Computed values

Within r2SCAN meta-GGA, Nb4Mo3WB4 (Cm, monoclinic) is found to have an average bond length from Mo to its 9 closest atoms of 2.747 Å and an average bond length from W to its 9 closest atoms of 2.748 Å.